* cadmium oxide CdO in P42/mnm, no. 136: r2SCAN field gradient Vzz (Cd) 8.80 ×10²¹ V/m², field gradient's asymmetry (Cd) 0.12, field gradient Vzz (O) 1.63 ×10²¹ V/m², field gradient's asymmetry (O) 0.79, quadrupole coupling size (O) 1.01 MHz, highest NQR line (O) 0.277 MHz
* RbCuBr3 in I4/mmm: r²SCAN+U+rVV10 field gradient Vzz (Rb) 0.33 ×10²¹ V/m², field gradient's asymmetry (Rb) 0.00, quadrupole coupling size (Rb) 1.06 MHz, highest NQR line (Rb) 0.529 MHz
* intermetallic Ca2Pt4Ga3 in Cmce, no. 64: r2SCAN field gradient Vzz (Ca) 1.05 ×10²¹ V/m², field gradient's asymmetry (Ca) 0.35, quadrupole coupling size (Ca) 1.03 MHz, highest NQR line (Ca) 0.219 MHz
* radium indium antimonide RaInSb in Pnma, no. 62: r²SCAN+rVV10 field gradient Vzz (Sb) 28.3 ×10²¹ V/m², field gradient's asymmetry (Sb) 0.32, quadrupole coupling size (Sb) 372 MHz, highest NQR line (Sb) 109 MHz
* intermetallic Zn2InGa4 in Immm, no. 71: r2SCAN field gradient Vzz (Zn) -4.82 ×10²¹ V/m², field gradient's asymmetry (Zn) 0.08, quadrupole coupling size (Zn) 14.2 MHz, highest NQR line (Zn) 4.26 MHz, field gradient Vzz (In) 3.39 ×10²¹ V/m², field gradient's asymmetry (In) 0.88
* intermetallic ZrNbGa6 in P4/mmm, no. 123: r2SCAN field gradient Vzz (Zr) -0.46 ×10²¹ V/m², field gradient's asymmetry (Zr) 0.00, quadrupole coupling size (Zr) 1.98 MHz, highest NQR line (Zr) 0.593 MHz, field gradient Vzz (Nb) -6.85 ×10²¹ V/m², field gradient's asymmetry (Nb) 0.00
* spinel CdIn2O4 in Fd-3m, no. 227: r2SCAN field gradient Vzz (Cd) 0.00 ×10²¹ V/m², field gradient Vzz (In) -5.04 ×10²¹ V/m², field gradient's asymmetry (In) 0.00, quadrupole coupling size (In) 94.1 MHz, highest NQR line (In) 15.7 MHz, field gradient Vzz (O) 1.42 ×10²¹ V/m²
* La3Pt4Al2 in C2/m: r2SCAN field gradient Vzz (Al) 1.43 ×10²¹ V/m², field gradient's asymmetry (Al) 0.81, quadrupole coupling size (Al) 5.08 MHz, highest NQR line (Al) 1.39 MHz
* intermetallic Ba2ZnAl7 in P-4m2, no. 115: r2SCAN field gradient Vzz (Ba) 2.94 ×10²¹ V/m², field gradient's asymmetry (Ba) 0.50, quadrupole coupling size (Ba) 16.8 MHz, highest NQR line (Ba) 8.73 MHz, field gradient Vzz (Zn) -3.87 ×10²¹ V/m², field gradient's asymmetry (Zn) 0.00
* cesium silver neptunium bromide Cs4Ag3NpBr12 in Im-3m, no. 229: r²SCAN+U field gradient Vzz (Cs) 3.50 ×10²¹ V/m², field gradient's asymmetry (Cs) 0.00, quadrupole coupling size (Cs) 0.291 MHz, highest NQR line (Cs) 0.062 MHz, field gradient Vzz (Ag) -0.74 ×10²¹ V/m², field gradient's asymmetry (Ag) 0.00
* strontium palladium germanide SrPdGe in I41md, no. 109: r2SCAN field gradient Vzz (Sr) 1.72 ×10²¹ V/m², field gradient's asymmetry (Sr) 0.35, quadrupole coupling size (Sr) 12.7 MHz, highest NQR line (Sr) 2.09 MHz, field gradient Vzz (Pd) -9.88 ×10²¹ V/m², field gradient's asymmetry (Pd) 0.40
* C14H9CuN6S in P-1, no. 2: r²SCAN+rVV10 field gradient Vzz (Cu) -7.52 ×10²¹ V/m², field gradient's asymmetry (Cu) 0.57, quadrupole coupling size (Cu) 40.0 MHz, highest NQR line (Cu) 21.1 MHz, field gradient Vzz (S) 20.9 ×10²¹ V/m², field gradient's asymmetry (S) 0.23